Computed values

Calculations on Sn on C's site next to a vacancy of C in C (Fd-3m) (charge 0, spin 1, about D3d symmetry, nucleus: C with 4 C at 1.52 to 1.55 Å, 2.4 Å from the atom with the most spin, mean of 12 alike) with PBEsol on HSE06 geometries yield an isotropic ¹³C hyperfine coupling constant of 4.14 MHz, an axial component b of the carbon-13 hyperfine tensor (A∥ = a + 2b) of 1.16 MHz and an integrated spin magnetization in the atom's Voronoi volume of 0.016 electrons.
Calculations on Mo substituting for Si in 4H-SiC (4H polytype, charge -1, spin 3/2, on the quasi-cubic site of Si, about Cs symmetry, nucleus: C with 3 Si at 1.85 Å and 1 Mo at 2.09 Å, 2.09 Å from the atom with the most spin) with PBEsol on HSE06 geometries yield an isotropic ¹³C hyperfine coupling constant of -9.01 MHz, an axial component b of the carbon-13 hyperfine tensor (A∥ = a + 2b) of 0.51 MHz and an integrated spin magnetization in the atom's Voronoi volume of 0.074 electrons.